First-principles data

TaCoSi [Pnma], Ge substituting for Si, 1 in 8; MS-PBEl; electronic density of states near the Fermi level (within about 0.4 eV) 0.408 states/eV per atom
Au$_{2}$Ca$_{9}$Mg$_{9}$Pd$_{16}$Si$_{18}$ [Cm], near pair; PBEsol; electronic density of states near the Fermi level (within about 0.4 eV) 0.418 states/eV per atom
Ag5Cu3 [Cm], neutral Cu vacancy (next to 8 Ag and 4 Cu), 32-atom cell; TM; electronic density of states near the Fermi level (within about 0.4 eV) 0.293 states/eV per atom
Sr2AuZn3 [Fmmm]; r²SCAN+SOC; electronic density of states near the Fermi level (within about 0.4 eV) 0.580 states/eV per atom